Computed values

Compound & System & Functional & Remark & Result \\
\hline
reaction SiH2OCH(CH2N(CH3)2)(CH3)* → dmap* + SiH2* on Ni/Si-terminated NiSi(010) (axes b < a < c) & dmap: 1-dimethylamino-2-propoxide & harmonic transition-state theory on optB88-vdW//rev-vdW-DF2 & the same calculation in rev-vdW-DF2 missed its lab check on barriers & log₁₀ of the forward rate constant k_f (s⁻¹) at 200 °C 12.4; log₁₀ of the forward rate constant k_f (s⁻¹) at 300 °C 12.5; log₁₀ of the forward rate constant k_f (s⁻¹) at 400 °C 12.6; log10 k_b (s⁻¹ per site, unit coverages) at 300 °C 5.6 \\
reaction SiH3N(CH3)2* → SiH2N(CH3)2* + H* on Ni-terminated δ-Ni2Si(100) (axes b < a < c) precovered with 1.3 iPr-amd per nm² & 1.57 nm² cell, iPr-amd: N,N'-diisopropylacetamidinate & harmonic transition-state theory on rev-vdW-DF2 & this method missed its lab check on clean surfaces' barriers; the surface itself rearranges; the layer rearranges into a higher form than its reference, and a lower one may exist; may be too fast, as any rise to the separated fragments isn't counted & log₁₀ of the forward rate constant k_f (s⁻¹) at 200 °C 10.0; log₁₀ of the forward rate constant k_f (s⁻¹) at 300 °C 10.4; log₁₀ of the forward rate constant k_f (s⁻¹) at 400 °C 10.6 \\
reaction Mo(CH2CHCH2)Cp(CO)2* + O* → Mo(CH2CHCH)Cp(CO)2* + OH* on Mo(110) & - & harmonic transition-state theory on r²SCAN+rVV10//rev-vdW-DF2 & the same calculation in rev-vdW-DF2 missed its lab check on barriers & log10 of the forward rate coefficient in s⁻¹ per surface site at 200 °C, for unit coverages of the reactants -5.6; log10 of the forward rate coefficient in s⁻¹ per surface site at 300 °C, for unit coverages of the reactants -2.3; log10 of the forward rate coefficient in s⁻¹ per surface site at 400 °C, for unit coverages of the reactants 0.0; log10 k_b (s⁻¹ per site, unit coverages) at 300 °C -2.4 \\
reaction of adsorbed cyclo[CCCH2CH2CCHCH2CH] with adsorbed O to adsorbed cyclo[CCCH2CH2CCCH2CH] and OH on Ru(0001) & - & harmonic transition-state theory on r²SCAN+rVV10//rev-vdW-DF2 & the same calculation in rev-vdW-DF2 missed its lab check on barriers & log10 of the forward rate coefficient in s⁻¹ per surface site at 200 °C, for unit coverages of the reactants -0.5; log10 of the forward rate coefficient in s⁻¹ per surface site at 300 °C, for unit coverages of the reactants 1.9; log10 of the forward rate coefficient in s⁻¹ per surface site at 400 °C, for unit coverages of the reactants 3.7; log10 k_b (s⁻¹ per site, unit coverages) at 300 °C 4.3 \\
bond-breaking step that turns adsorbed AlH2Cl into adsorbed AlHCl plus hydrogen adatom on Al/Co-terminated CoAl(110) & - & harmonic transition-state theory on r²SCAN+rVV10//rev-vdW-DF2 & the same calculation in rev-vdW-DF2 missed its lab check on barriers; the slab's lower magnetic state isn't used & log₁₀ of the forward rate constant k_f (s⁻¹) at 200 °C 13.0; log₁₀ of the forward rate constant k_f (s⁻¹) at 300 °C 13.1; log₁₀ of the forward rate constant k_f (s⁻¹) at 400 °C 13.1; log10 k_b (s⁻¹ per site, unit coverages) at 300 °C 11.7; log10 of the reaction probability per gas-surface collision at 300 °C 0.0 \\
dissociation step *AlH(CH2CHCH2) → *AlH + *CH2CHCH2 on the (110) facet of RhAl terminated by both Al and Rh & - & harmonic transition-state theory on rev-vdW-DF2 & this method missed its lab check on barriers & log₁₀ of the forward rate constant k_f (s⁻¹) at 200 °C 3.1; log₁₀ of the forward rate constant k_f (s⁻¹) at 300 °C 4.5; log₁₀ of the forward rate constant k_f (s⁻¹) at 400 °C 5.6; log10 k_b (s⁻¹ per site, unit coverages) at 300 °C 4.8 \\
the reaction Ta(NH3)Br3* → Ta(NH3)Br2* + Br* on N-terminated ε-TaN(10-11) & - & harmonic transition-state theory on rev-vdW-DF2 & this method missed its lab check on barriers & log₁₀ of the forward rate constant k_f (s⁻¹) at 200 °C 11.3; log₁₀ of the forward rate constant k_f (s⁻¹) at 300 °C 11.6; log₁₀ of the forward rate constant k_f (s⁻¹) at 400 °C 11.8; log10 k_b (s⁻¹ per site, unit coverages) at 300 °C 6.7 \\
CNH2* → NH2* + C* on Si-terminated NbSi2(10-12) & - & harmonic transition-state theory on optB88-vdW//rev-vdW-DF2 & the same calculation in rev-vdW-DF2 missed its lab check on barriers; the surface itself rearranges & log₁₀ of the forward rate constant k_f (s⁻¹) at 200 °C 2.1; log₁₀ of the forward rate constant k_f (s⁻¹) at 300 °C 4.1; log₁₀ of the forward rate constant k_f (s⁻¹) at 400 °C 5.5 \\
the reaction Al(CH3CH(CH2)CH3)I2* → Al(CH3CH(CH2)CH3)I* + I* on Al-terminated Al3Ti(110) & - & harmonic transition-state theory on RPBE//rev-vdW-DF2 & an adsorbate has partly split & log₁₀ of the forward rate constant k_f (s⁻¹) at 200 °C 12.2; log₁₀ of the forward rate constant k_f (s⁻¹) at 300 °C 12.2; log₁₀ of the forward rate constant k_f (s⁻¹) at 400 °C 12.3 \\
the reaction TiF* + H* → Ti* + HF* on Si/Ti-terminated C54-TiSi2(131) (axes a < b < c) & - & harmonic transition-state theory on optB88-vdW//rev-vdW-DF2 & the same calculation in rev-vdW-DF2 missed its lab check on barriers; only an estimate, as no saddle converged & log10 of the forward rate coefficient in s⁻¹ per surface site at 200 °C, for unit coverages of the reactants -8.5; log10 of the forward rate coefficient in s⁻¹ per surface site at 300 °C, for unit coverages of the reactants -4.6; log10 of the forward rate coefficient in s⁻¹ per surface site at 400 °C, for unit coverages of the reactants -1.8; log10 k_b (s⁻¹ per site, unit coverages) at 300 °C 13.1 \\
reaction Co(acac)2* → Co(CH3C(O)CHC(CH2)O)(acac)* + H* on Co/Si-terminated CoSi(100) & acac: acetylacetonate & harmonic transition-state theory on r²SCAN+rVV10//rev-vdW-DF2 & the same calculation in rev-vdW-DF2 missed its lab check on barriers; may be bound too weakly, as this method favours another spin; the slab's lower magnetic state isn't used & log₁₀ of the forward rate constant k_f (s⁻¹) at 200 °C 6.7; log₁₀ of the forward rate constant k_f (s⁻¹) at 300 °C 7.5; log₁₀ of the forward rate constant k_f (s⁻¹) at 400 °C 8.1; log10 of the reaction probability per gas-surface collision at 300 °C 0.0 \\
Ir(211) surface reaction cyclo[CH2CH2CH2CHCHCH]* → 1,3-cyclohexadiene* + H* & chd: 1,3-cyclohexadiene & harmonic transition-state theory on rev-vdW-DF2 & this method missed its lab check on barriers & log₁₀ of the forward rate constant k_f (s⁻¹) at 200 °C 9.6; log₁₀ of the forward rate constant k_f (s⁻¹) at 300 °C 10.2; log₁₀ of the forward rate constant k_f (s⁻¹) at 400 °C 10.6; log10 k_b (s⁻¹ per site, unit coverages) at 300 °C 4.2 \\
the reaction C2H5* → C2H4* + H* on Si-terminated IrSi(011) (axes b < a < c) & - & harmonic transition-state theory on RPBE//rev-vdW-DF2 & - & log₁₀ of the forward rate constant k_f (s⁻¹) at 200 °C -0.8; log₁₀ of the forward rate constant k_f (s⁻¹) at 300 °C 1.6; log₁₀ of the forward rate constant k_f (s⁻¹) at 400 °C 3.3; log10 k_b (s⁻¹ per site, unit coverages) at 300 °C 7.9 \\
cyclo[CCCH2CCHCHCHCH]_ads → cyclo[CCCH2CCCHCHCH]_ads + H_ads at the Al/Ir-terminated IrAl(110) surface & - & harmonic transition-state theory on rev-vdW-DF2 & this method missed its lab check on barriers & log₁₀ of the forward rate constant k_f (s⁻¹) at 200 °C 5.6; log₁₀ of the forward rate constant k_f (s⁻¹) at 300 °C 7.0; log₁₀ of the forward rate constant k_f (s⁻¹) at 400 °C 8.0; log10 k_b (s⁻¹ per site, unit coverages) at 300 °C 0.6 \\
elementary step CH3C(CH2)N* → CH3C(CH)N* + H* on Si-terminated MoSi2(10-11) (hexagonal phase) & - & harmonic transition-state theory on RPBE//rev-vdW-DF2 & - & log₁₀ of the forward rate constant k_f (s⁻¹) at 200 °C 1.9; log₁₀ of the forward rate constant k_f (s⁻¹) at 300 °C 3.8; log₁₀ of the forward rate constant k_f (s⁻¹) at 400 °C 5.2; log10 k_b (s⁻¹ per site, unit coverages) at 300 °C 3.3 \\
P(CH3)3(ads) → P(CH3)2(ads) + CH3(ads) on Cu(111) & - & harmonic transition-state theory on RPBE//rev-vdW-DF2 & - & log₁₀ of the forward rate constant k_f (s⁻¹) at 200 °C -6.2; log₁₀ of the forward rate constant k_f (s⁻¹) at 300 °C -2.9; log₁₀ of the forward rate constant k_f (s⁻¹) at 400 °C -0.5; log10 k_b (s⁻¹ per site, unit coverages) at 300 °C 4.9; log10 of the reaction probability per gas-surface collision at 300 °C -15.7 \\
reaction Ti(NH3)CpCl2* → Ti(NH2)CpCl2* + H* on N/Ti-terminated TiN(100) & - & harmonic transition-state theory on rev-vdW-DF2 & this method missed its lab check on barriers & log₁₀ of the forward rate constant k_f (s⁻¹) at 200 °C 4.4; log₁₀ of the forward rate constant k_f (s⁻¹) at 300 °C 5.7; log₁₀ of the forward rate constant k_f (s⁻¹) at 400 °C 6.6; log10 k_b (s⁻¹ per site, unit coverages) at 300 °C 0.8 \\
the reaction MoO* → Mo* + O* on Si-terminated Mo3Si(110) & - & harmonic transition-state theory on RPBE//rev-vdW-DF2 & the saddle has no imaginary mode on a rigid slab & log₁₀ of the forward rate constant k_f (s⁻¹) at 200 °C 2.3; log₁₀ of the forward rate constant k_f (s⁻¹) at 300 °C 4.2; log₁₀ of the forward rate constant k_f (s⁻¹) at 400 °C 5.5; log10 k_b (s⁻¹ per site, unit coverages) at 300 °C 10.4 \\
the reaction Mo(NH3)(OH)* → Mo(NH3)* + OH* on Mo/N-terminated β-Mo2N(001) & - & harmonic transition-state theory on rev-vdW-DF2 & this method missed its lab check on barriers & log₁₀ of the forward rate constant k_f (s⁻¹) at 200 °C 5.9; log₁₀ of the forward rate constant k_f (s⁻¹) at 300 °C 7.2; log₁₀ of the forward rate constant k_f (s⁻¹) at 400 °C 8.1; log10 k_b (s⁻¹ per site, unit coverages) at 300 °C 9.9 \\
the reaction SiOCH(CH2N(CH3)2)(CH3)* → dmap* + Si* on Si-terminated NiSi2(111) & dmap: 1-dimethylamino-2-propoxide & harmonic transition-state theory on r²SCAN+rVV10//rev-vdW-DF2 & the same calculation in rev-vdW-DF2 missed its lab check on barriers; no saddle was found on the path & log₁₀ of the forward rate constant k_f (s⁻¹) at 200 °C 12.0; log₁₀ of the forward rate constant k_f (s⁻¹) at 300 °C 12.3; log₁₀ of the forward rate constant k_f (s⁻¹) at 400 °C 12.6; log10 k_b (s⁻¹ per site, unit coverages) at 300 °C 6.9 \\
reaction Al(Me-amd)(CH3)* → Al(CH3)* + Me-amd* on Ni(111) & Me-amd: N,N'-dimethylacetamidinate & harmonic transition-state theory on optB88-vdW//rev-vdW-DF2 & the same calculation in rev-vdW-DF2 missed its lab check on barriers & log₁₀ of the forward rate constant k_f (s⁻¹) at 200 °C 8.2; log₁₀ of the forward rate constant k_f (s⁻¹) at 300 °C 9.2; log₁₀ of the forward rate constant k_f (s⁻¹) at 400 °C 9.8; log10 k_b (s⁻¹ per site, unit coverages) at 300 °C 9.8 \\
cleavage of hydrogen from surface-bound CH3CCH, with CH3CC and H both staying adsorbed, on Al3Ta(110) terminated by aluminum & - & harmonic transition-state theory on rev-vdW-DF2 & this method missed its lab check on barriers & log₁₀ of the forward rate constant k_f (s⁻¹) at 200 °C 1.5; log₁₀ of the forward rate constant k_f (s⁻¹) at 300 °C 3.6; log₁₀ of the forward rate constant k_f (s⁻¹) at 400 °C 5.1; log10 k_b (s⁻¹ per site, unit coverages) at 300 °C 7.7; log10 of the reaction probability per gas-surface collision at 300 °C -0.1 \\
the reaction Rh(CO)* → Rh* + CO* on Rh(111) & - & harmonic transition-state theory on optB88-vdW//rev-vdW-DF2 & the same calculation in rev-vdW-DF2 missed its lab check on barriers & log₁₀ of the forward rate constant k_f (s⁻¹) at 200 °C 9.3; log₁₀ of the forward rate constant k_f (s⁻¹) at 300 °C 9.9; log₁₀ of the forward rate constant k_f (s⁻¹) at 400 °C 10.4; log10 k_b (s⁻¹ per site, unit coverages) at 300 °C 11.5 \\
step in which adsorbed RuCl4 and adsorbed AlH2 react to give adsorbed AlH2Cl and adsorbed RuCl3 on Al-terminated RuAl(100) & - & harmonic transition-state theory on r²SCAN+rVV10//rev-vdW-DF2 & the same calculation in rev-vdW-DF2 missed its lab check on barriers & log10 of the forward rate coefficient in s⁻¹ per surface site at 200 °C, for unit coverages of the reactants 4.6; log10 of the forward rate coefficient in s⁻¹ per surface site at 300 °C, for unit coverages of the reactants 6.1; log10 of the forward rate coefficient in s⁻¹ per surface site at 400 °C, for unit coverages of the reactants 7.1 \\
decomposition of surface-bound CH2OH to surface-bound CH2 and OH on silicon-terminated CoSi2(111) & - & harmonic transition-state theory on optB88-vdW//rev-vdW-DF2 & the same calculation in rev-vdW-DF2 missed its lab check on barriers & log₁₀ of the forward rate constant k_f (s⁻¹) at 200 °C 8.7; log₁₀ of the forward rate constant k_f (s⁻¹) at 300 °C 9.3; log₁₀ of the forward rate constant k_f (s⁻¹) at 400 °C 9.7; log10 k_b (s⁻¹ per site, unit coverages) at 300 °C -0.8 \\
AlH(CH3)Cl* → AlHCl* + CH3* on Al-terminated θ-CuAl2(001) & - & harmonic transition-state theory on optB88-vdW//rev-vdW-DF2 & the same calculation in rev-vdW-DF2 missed its lab check on barriers & log₁₀ of the forward rate constant k_f (s⁻¹) at 200 °C 5.7; log₁₀ of the forward rate constant k_f (s⁻¹) at 300 °C 6.8; log₁₀ of the forward rate constant k_f (s⁻¹) at 400 °C 7.6; log10 k_b (s⁻¹ per site, unit coverages) at 300 °C 7.8; log10 of the reaction probability per gas-surface collision at 300 °C 0.0 \\
reaction Al(C2H5)* → Al* + C2H5* on Al-terminated γ-TiAl(110) & - & harmonic transition-state theory on RPBE//rev-vdW-DF2 & - & log₁₀ of the forward rate constant k_f (s⁻¹) at 200 °C -1.2; log₁₀ of the forward rate constant k_f (s⁻¹) at 300 °C 1.2; log₁₀ of the forward rate constant k_f (s⁻¹) at 400 °C 2.9; log10 k_b (s⁻¹ per site, unit coverages) at 300 °C 10.7 \\
elementary step CH2CHCHC* → CHCHCHC* + H* on the Ru/Si-terminated (110) surface of RuSi in the CsCl structure type & - & harmonic transition-state theory on optB88-vdW//rev-vdW-DF2 & the same calculation in rev-vdW-DF2 missed its lab check on barriers & log₁₀ of the forward rate constant k_f (s⁻¹) at 200 °C 3.8; log₁₀ of the forward rate constant k_f (s⁻¹) at 300 °C 5.5; log₁₀ of the forward rate constant k_f (s⁻¹) at 400 °C 6.7; log10 k_b (s⁻¹ per site, unit coverages) at 300 °C 9.0 \\
the reaction W((CH3)3CN)2(N(CH3)2)* → W((CH3)3CN)(N(CH3)2)* + (CH3)3CN* on W(110) & - & harmonic transition-state theory on rev-vdW-DF2 & this method missed its lab check on barriers & log₁₀ of the forward rate constant k_f (s⁻¹) at 200 °C 2.3; log₁₀ of the forward rate constant k_f (s⁻¹) at 300 °C 4.1; log₁₀ of the forward rate constant k_f (s⁻¹) at 400 °C 5.3; log10 k_b (s⁻¹ per site, unit coverages) at 300 °C -7.3 \\
loss of a C atom from CH3N(C)CH3* to the Al/Ni-terminated NiAl(110) surface, leaving N(CH3)2* + C* & - & harmonic transition-state theory on r²SCAN+rVV10//rev-vdW-DF2 & the same calculation in rev-vdW-DF2 missed its lab check on barriers & log₁₀ of the forward rate constant k_f (s⁻¹) at 200 °C 1.6; log₁₀ of the forward rate constant k_f (s⁻¹) at 300 °C 3.4; log₁₀ of the forward rate constant k_f (s⁻¹) at 400 °C 4.6; log10 k_b (s⁻¹ per site, unit coverages) at 300 °C 6.4 \\
SiI3CH3(ads) → SiI2CH3(ads) + I(ads) on Si-terminated PtSi(011) (axes b < a < c) & - & harmonic transition-state theory on r²SCAN+rVV10//rev-vdW-DF2 & the same calculation in rev-vdW-DF2 missed its lab check on barriers & log₁₀ of the forward rate constant k_f (s⁻¹) at 200 °C 11.8; log₁₀ of the forward rate constant k_f (s⁻¹) at 300 °C 12.0; log₁₀ of the forward rate constant k_f (s⁻¹) at 400 °C 12.2; log10 k_b (s⁻¹ per site, unit coverages) at 300 °C -4.3; log10 of the reaction probability per gas-surface collision at 300 °C -0.1 \\
bond-breaking step that turns adsorbed CH3CH2CH3 into adsorbed CH3CH2CH2 plus hydrogen adatom on Al/Sc-terminated Al3Sc(111) & - & harmonic transition-state theory on RPBE//rev-vdW-DF2 & the reactant is unbound in this method, so this means little & log₁₀ of the forward rate constant k_f (s⁻¹) at 200 °C -3.3; log₁₀ of the forward rate constant k_f (s⁻¹) at 300 °C -0.7; log₁₀ of the forward rate constant k_f (s⁻¹) at 400 °C 1.2 \\